DFT results

La5 S3 Se1 Tl1 in Cm was studied in DFT-PBEsol, where its enthalpy of formation equals -1.78 eV per atom. Bi2 Cs1 Li1 Na4 in P3m1 was studied in PET-MAD-S 1.6+D3(BJ) (machine-learned potential), where its enthalpy of formation equals -0.49 eV per atom. HfZr2Rh3 in Immm was studied in DFT (LDA) (remark: doubtful: it includes the strain energy of another functional's geometry), where its enthalpy of formation equals -0.86 eV per atom. C1 Ge2 Pb1 Si6 in Cm was studied in rVV10 (remark: doubtful: it includes the strain energy of another functional's geometry), where its enthalpy of formation equals 0.32 eV per atom. Co4 Fe1 Si3 in Cmmm was studied in PET-OMat-S (machine-learned potential), where its enthalpy of formation equals -0.45 eV per atom. Within DFT-PBEsol, Mg2 Sr1 Zn2 in I4/mmm is found to have an enthalpy of formation of -0.16 eV per atom. Within DFT (LDA), Fe1 Ni3 in P6₃/mmc (remark: doubtful: it includes the strain energy of another functional's geometry) is found to have an enthalpy of formation of -0.06 eV per atom. Cu4Mg2SiGeSe4S4 in Amm2 was studied in DFT-PBEsol, where its enthalpy of formation equals -0.59 eV per atom. Within MS1, Ag1 Sb1 Se3 in C2/m (remark: doubtful: it includes the strain energy of another functional's geometry) is found to have an enthalpy of formation of -0.09 eV per atom. PdAu2Zn2 in R-3m was studied in r²SCAN+SOC (remark: doubtful: it includes the strain energy of another functional's geometry), where its enthalpy of formation equals -0.33 eV per atom. Within DFT-PBEsol, Cu1 Ga1 Mn1 in P-62m is found to have an enthalpy of formation of -0.04 eV per atom. Within vdW-DF2, La4 O4 S3 Se1 in Cm (remark: doubtful: it includes the strain energy of another functional's geometry) is found to have an enthalpy of formation of -2.88 eV per atom.